Calculated properties

When As on Si's site with added H near the interface of SiO2 on Si0.75Ge0.25(001) strained to Si (at a depth of 3.5 Å in the Si<sub>0.75</sub>Ge<sub>0.25</sub> from interface 1) is calculated with hybrid DFT (HSE06) (remark: one site in one model; one charge is only metastable; the passivant doesn't stay bonded at the defect; its depth differs with its charge; this method missed its lab check), the thermodynamic charge transition level ε(+1/0) referenced to the Si<sub>0.75</sub>Ge<sub>0.25</sub> valence band maximum is -0.06 eV.
We ran HISS on V_Si near the interface of HfO<sub>2</sub> over SiO<sub>2</sub> on Si<sub>0.75</sub>Ge<sub>0.25</sub>(001) biaxially strained to Si (4.5 Å into the Si<sub>0.75</sub>Ge<sub>0.25</sub> from interface 4, the lower (001) face of Si<sub>0.75</sub>Ge<sub>0.25</sub> against SiO<sub>2</sub>, site bonded to 1 Ge + 3 Si) (remark: one site in one model; includes a wider rearrangement of the stack; not converged with the cell's size; the same calculation in HSE06 missed its lab check) and found that its thermodynamic charge transition level ε(+1/0) referenced to the Si<sub>0.75</sub>Ge<sub>0.25</sub> valence band maximum is 0.20 eV, its thermodynamic charge transition level ε(0/-1) referenced to the Si<sub>0.75</sub>Ge<sub>0.25</sub> valence band maximum is 0.53 eV and its thermodynamic charge transition level ε(-1/-2) referenced to the Si<sub>0.75</sub>Ge<sub>0.25</sub> valence band maximum is 1.06 eV.
When B on Si's site with added H near the interface of pseudomorphic Si0.75Ge0.25 on Si(001) (at a depth of 0.7 Å in the Si<sub>0.75</sub>Ge<sub>0.25</sub> from interface 1) is calculated with HISS (remark: one site in one model; one charge is only metastable; the passivant doesn't stay bonded at the defect; the same calculation in HSE06 missed its lab check), the thermodynamic charge transition level ε(0/-1) referenced to the Si<sub>0.75</sub>Ge<sub>0.25</sub> valence band maximum is 2.11 eV and the thermodynamic charge transition level ε(0/-2) referenced to the Si<sub>0.75</sub>Ge<sub>0.25</sub> valence band maximum is 1.40 eV.